At the transition-state theory on rev-vdW-DF2//r²SCAN+rVV10 (no better than guessing on published processes) level, the initial uptake of tricarbonyl(trimethylenemethane)ruthenium with no inhibitor on bare NiSi(010), in the setting Pnma, whose b is the shortest axis versus amorphous SiO2 with 4.1 OH per nm² (precursor pressure of 10 Pa) (remark: this method missed its lab check on sticking probabilities; first steps on ideal surfaces, not a film's selectivity; one patch of a glass that a learned potential made; the limits are for a further step that takes 1 s or no time; the reference surface relaxed to a lower form; the slab has a lower form; this approach missed its lab check on selectivity; uptake on NiSi(010) may be too high) shows a lower bound on log₁₀(r_NiSi(010)/r_SiO2) at 250 °C of 5.2, a lower bound on log₁₀(r_NiSi(010)/r_SiO2) at 350 °C of 2.1, an upper-bound log10 uptake-rate ratio NiSi(010)/SiO2 at 250 °C of 10.3 and an upper-bound log10 uptake-rate ratio NiSi(010)/SiO2 at 350 °C of 11.6.